Simulation summary

Within HSE06, Hf-site Pd in monoclinic hafnium dioxide in P21/c is found to have a distance from the Pd atom to its nearest neighbour, O (charge -3) of 2.06 Å, a displacement of the Pd atom from the lattice site (charge -3) of 0.77 Å, a distance from the Pd atom to its nearest neighbour, O (charge -4) of 1.95 Å and a displacement of the Pd atom from the lattice site (charge -4) of 1.25 Å.